compound  system  method  remark  result
4H-SiC (space group P6₃mc) with 1.56% of the Si atoms replaced by B (7.6×10²⁰ cm⁻³)  neutral impurity under periodic boundary conditions, hexagonal-layer site surrounded by 4 C, site-symmetry group 3m, cell held at the undoped r2SCAN lattice, without spin-orbit coupling  HSE06 on r2SCAN geometries  this method missed its lab check; another form is close in energy, and other methods may prefer it  conductivity effective mass of the undoped host with the same number of holes in the rigid-band model 1.06 m_e; unscreened intraband plasma energy ħω_p of the dopant-free host with the Fermi level rigidly shifted to the same hole density 0.993 eV
4H-SiC (space group P6₃mc) with 1.56% of the C atoms replaced by As (7.6×10²⁰ cm⁻³)  neutral impurity under periodic boundary conditions, hexagonal-layer site surrounded by 4 Si, site-symmetry group 3m, cell held at the undoped r2SCAN lattice, without spin-orbit coupling  LAK on r2SCAN geometries  the same calculation in HSE06 missed its lab check; another form is close in energy, and other methods may prefer it  m*_opt (undoped host, rigid bands, same electron concentration) 0.433 m_e; ħω_p (unscreened, undoped host in the RBA, equal electron density) 1.55 eV
silicon (space group Fd-3m) substitutionally doped with tellurium to 3.9×10²⁰ atoms/cm³ (0.781 atomic percent)  regularly spaced neutral dopants, constrained to the pristine r2SCAN cell, no SO coupling  r²SCAN  the same calculation in HSE06 missed its lab check  m*_opt (undoped host, rigid bands, same electron concentration) 0.362 m_e; ħω_p (unscreened, undoped host in the RBA, equal electron density) 1.72 eV
3C-SiC (F-43m) with As on 0.926% of the C sites (4.5×10²⁰ cm⁻³)  periodic array of neutral dopants, at the undoped r2SCAN lattice, no spin-orbit coupling  LAK on r2SCAN geometries  the same calculation in HSE06 missed its lab check  m*_opt (undoped host, rigid bands, same electron concentration) 0.337 m_e; ħω_p (unscreened, undoped host in the RBA, equal electron density) 1.35 eV
arsenic-doped 2H-MoTe2 (P63/mmc) at a doping level of 5.4×10²⁰ atoms/cm³ (2.08% Te-site substitution)  ordered uncharged dopants in a bulk layered crystal, r2SCAN+rVV10-optimized lattice of the undoped material, spin-orbit effects ignored  r2SCAN on r2SCAN+rVV10 geometries  the same calculation in HSE06 missed its lab check; the sampled k-points may miss some valleys  hole optical effective mass (undoped host, same hole concentration, jellium background) 1.25 m_e; unscreened ħω_p (undoped host, same hole concentration in jellium) 0.772 eV
3C-SiC (F-43m) with Ga on 3.7% of the Si sites (1.8×10²¹ cm⁻³)  periodic array of neutral dopants, at the undoped r2SCAN lattice, no spin-orbit coupling  TASK on r2SCAN geometries  the same calculation in HSE06 missed its lab check  conductivity effective mass of the undoped host with the same number of holes in the rigid-band model 0.679 m_e; unscreened intraband plasma energy ħω_p of the dopant-free host with the Fermi level rigidly shifted to the same hole density 1.91 eV
1.3×10²¹ cm⁻³ N-doped SiC (polytype 4H, P63mc, C-site dopant fraction 2.78%)  neutral impurity under periodic boundary conditions, hexagonal-layer site surrounded by 4 Si, site-symmetry group 3m, cell held at the undoped r2SCAN lattice, without spin-orbit coupling  r²SCAN  the same calculation in HSE06 missed its lab check; another form is close in energy, and other methods may prefer it  m*_opt (undoped host, rigid bands, same electron concentration) 0.443 m_e; ħω_p (unscreened, undoped host in the RBA, equal electron density) 2.04 eV
arsenic-doped 2H-WSe2 (P63/mmc) at a doping level of 5.0×10²⁰ atoms/cm³ (1.56% Se-site substitution)  ordered uncharged dopants in a bulk layered crystal, r2SCAN+rVV10-optimized lattice of the undoped material, spin-orbit effects ignored  TASK on r2SCAN+rVV10 geometries  the same calculation in HSE06 missed its lab check  conductivity effective mass of the undoped host with the same number of holes in the rigid-band model 0.836 m_e; unscreened intraband plasma energy ħω_p of the dopant-free host with the Fermi level rigidly shifted to the same hole density 0.912 eV
F-43m SiGe containing 7.3×10²⁰ cm⁻³ of Sb_Ge defects (3.12% of Ge sites)  neutral dopants arranged periodically in an ordered alloy, fixed undoped r2SCAN cell, without spin-orbit interaction  r²SCAN  the same calculation in HSE06 missed its lab check  m*_opt (undoped host, rigid bands, same electron concentration) 0.370 m_e; ħω_p (unscreened, undoped host in the RBA, equal electron density) 1.65 eV
3C polytype of SiC (F-43m) with nitrogen substituting for 6.25% of the carbon at a dopant density of 3.0×10²¹ cm⁻³  regularly spaced neutral dopants, constrained to the pristine r2SCAN cell, no SO coupling  HSE06 on r2SCAN geometries  this method missed its lab check  m*_opt (undoped host, rigid bands, same electron concentration) 0.402 m_e; ħω_p (unscreened, undoped host in the RBA, equal electron density) 3.22 eV
2H-MoSe2 (P63/mmc) doped on the Se site to As/(As + Se) = 6.25% (2.0×10²¹ cm⁻³)  ordered uncharged dopants in a bulk layered crystal, r2SCAN+rVV10-optimized lattice of the undoped material, spin-orbit effects ignored  r2SCAN on r2SCAN+rVV10 geometries  the same calculation in HSE06 missed its lab check; the sampled k-points may miss some valleys  hole optical effective mass (undoped host, same hole concentration, jellium background) 1.07 m_e; unscreened ħω_p (undoped host, same hole concentration in jellium) 1.61 eV
F-43m SiGe containing 3.7×10²⁰ cm⁻³ of In_Ge defects (1.56% of Ge sites)  neutral dopants arranged periodically in an ordered alloy, fixed undoped r2SCAN cell, without spin-orbit interaction  r²SCAN  the same calculation in HSE06 missed its lab check  conductivity effective mass of the undoped host with the same number of holes in the rigid-band model 0.298 m_e; unscreened intraband plasma energy ħω_p of the dopant-free host with the Fermi level rigidly shifted to the same hole density 1.30 eV
4H-SiC (space group P6₃mc) with 1.56% of the Si atoms replaced by Ga (7.6×10²⁰ cm⁻³)  neutral impurity under periodic boundary conditions, hexagonal-layer site surrounded by 4 C, site-symmetry group 3m, cell held at the undoped r2SCAN lattice, without spin-orbit coupling  r²SCAN  the same calculation in HSE06 missed its lab check; another form is close in energy, and other methods may prefer it  conductivity effective mass of the undoped host with the same number of holes in the rigid-band model 1.10 m_e; unscreened intraband plasma energy ħω_p of the dopant-free host with the Fermi level rigidly shifted to the same hole density 0.972 eV
silicon (space group Fd-3m) substitutionally doped with boron to 9.2×10²⁰ atoms/cm³ (1.85 atomic percent)  regularly spaced neutral dopants, constrained to the pristine r2SCAN cell, no SO coupling  LAK on r2SCAN geometries  the same calculation in HSE06 missed its lab check  conductivity effective mass of the undoped host with the same number of holes in the rigid-band model 0.387 m_e; unscreened intraband plasma energy ħω_p of the dopant-free host with the Fermi level rigidly shifted to the same hole density 1.81 eV
tantalum-doped 2H-MoSe2 (P63/mmc) at a doping level of 3.2×10²⁰ atoms/cm³ (2% Mo-site substitution)  ordered uncharged dopants in a bulk layered crystal, r2SCAN+rVV10-optimized lattice of the undoped material, spin-orbit effects ignored  LAK on r2SCAN+rVV10 geometries  the same calculation in HSE06 missed its lab check  conductivity effective mass of the undoped host with the same number of holes in the rigid-band model 0.944 m_e; unscreened intraband plasma energy ħω_p of the dopant-free host with the Fermi level rigidly shifted to the same hole density 0.687 eV
phosphorus-doped 2H-MoSe2 (P63/mmc) at a doping level of 6.7×10²⁰ atoms/cm³ (2.08% Se-site substitution)  ordered uncharged dopants in a bulk layered crystal, r2SCAN+rVV10-optimized lattice of the undoped material, spin-orbit effects ignored  LAK on r2SCAN+rVV10 geometries  the same calculation in HSE06 missed its lab check  conductivity effective mass of the undoped host with the same number of holes in the rigid-band model 0.992 m_e; unscreened intraband plasma energy ħω_p of the dopant-free host with the Fermi level rigidly shifted to the same hole density 0.967 eV
Si3Ge (P-4m2) doped with arsenic to 7.5×10²⁰ cm⁻³ (2.08% of the silicon sites)  ordered alloy, periodic array of neutral dopants, site beside 2 Si and 2 Ge, at the undoped r2SCAN lattice, site symmetry mm2, no spin-orbit coupling  r²SCAN  the same calculation in HSE06 missed its lab check; another form is close in energy, and other methods may prefer it  m*_opt (undoped host, rigid bands, same electron concentration) 0.444 m_e; ħω_p (unscreened, undoped host in the RBA, equal electron density) 1.53 eV
Si3Ge (P-4m2) with As on 6.25% of the Ge sites (7.5×10²⁰ cm⁻³)  ordered alloy, periodic array of neutral dopants, at the undoped r2SCAN lattice, no spin-orbit coupling  LAK on r2SCAN geometries  the same calculation in HSE06 missed its lab check; the sampled k-points may miss some valleys  Drude effective mass of the pure host with as many conduction electrons on a homogeneous positive background 0.456 m_e; unscreened free-carrier plasma energy of the undoped crystal with as many electrons and a uniform neutralising background 1.51 eV
2H-WSe2 (P63/mmc) with Ta on 2% of the W sites (3.2×10²⁰ cm⁻³)  bulk layered crystal, periodic array of neutral dopants, at the undoped r2SCAN+rVV10 lattice, no spin-orbit coupling  LAK on r2SCAN+rVV10 geometries  the same calculation in HSE06 missed its lab check; the sampled k-points may miss some valleys  hole optical effective mass (undoped host, same hole concentration, jellium background) 0.828 m_e; unscreened ħω_p (undoped host, same hole concentration in jellium) 0.733 eV